First-principles data

Within GGA-PBEsol, V4AlC2P (space group P-6m2) is found to have an average DOS within approximately ±0.4 eV of the Fermi level of 0.498 states/eV per atom.
Ge substituting for As (site 2 of 3) in La2AgCu3As4 (space group C222) (1 in 12) was studied in LDA, where its average DOS within approximately ±0.4 eV of the Fermi level equals 0.213 states/eV per atom.
Within HSEsol, γ′-Cu₃Al is found to have an average DOS within approximately ±0.4 eV of the Fermi level of 0.257 states/eV per atom.
BaSr₂In (space group P4mm, no. 99) was studied in v2-sregTM, where its average DOS within approximately ±0.4 eV of the Fermi level equals 1.034 states/eV per atom.
Neutral interstitial H in CuSbSnS₄ (space group Imma, no. 74) (28-atom cell) was studied in GGA-PBEsol, where its average DOS within approximately ±0.4 eV of the Fermi level equals 0.220 states/eV per atom.
A W dopant on a Ta site (site 1 of 4) in Ta₅Mo₃ (space group I4mm, no. 107) (1 in 20) was studied in TM, where its average DOS within approximately ±0.4 eV of the Fermi level equals 0.852 states/eV per atom.
Within GGA-PBEsol, V₃Al (space group P4/mmm, no. 123) is found to have an average DOS within approximately ±0.4 eV of the Fermi level of 0.864 states/eV per atom.
Pd substituting for Sn in Ti2Sn (space group P63/mmc) (1 in 12) was studied in GGA-PBEsol, where its average DOS within approximately ±0.4 eV of the Fermi level equals 1.018 states/eV per atom.